DFT results

We ran HSE06 on a La–Zr defect pair (La_{Hf}–Zr_{Hf}) in baddeleyite-type HfO2 (charge +2, spin 3/2, about C1 symmetry, nucleus: La with 7 O at 2.34 to 2.42 Å, part of the defect, 4.31 Å from the atom with the most spin) and found that its net spin on the atom (in its Voronoi cell) is 0.039 electrons, its net s spin on the atom (in its PAW sphere) is 0.006 electrons, its net p spin on the atom (in its PAW sphere) is 0.027 electrons, its net d spin on the atom (in its PAW sphere) is 0.004 electrons and its net f spin on the atom (in its PAW sphere) is 0.006 electrons.